Pd2 Te1 Tl1 (space group No. 51) by HSE06 with spin-orbit coupling => computed band gap 0.0 eV
Ge1 Hf1 Se3 (space group No. 62) by r2SCAN+rVV10 => shear modulus 16 GPa, Young's modulus 40 GPa
La8 O24 Sc7 Sr1 (space group No. 2), (20-3) surface by r2SCAN => surface energy 1.0 J/m²
SrPb3S4 (space group R-3m) by optB86b-vdW => density 6.52 g/cm³, energy above competing phases 13 meV/atom
Dy1 Ga1 (space group No. 63) by r2SCAN+rVV10 (remark: 4f moments left out) => magnetic moment 0.1 μB per atom
Sc3Hf2Sb3 (space group Pnma) by r2SCAN+rVV10 => bulk modulus 98 GPa
alpha-N2O4, H_i defect by the study of a defect in DD-RSH-CAM (with r2SCAN+rVV10's lattice and size correction) => formation energy of interstitial H⁺ at the valence-band top, from H2 gas, by DD-RSH-CAM -2.88 eV
Al36 C1 Co12 (space group No. 8), spin polarisation off by r2SCAN => density 4.13 g/cm³, cohesive energy 4.26 eV/atom, states at Fermi level 0.243 per eV per atom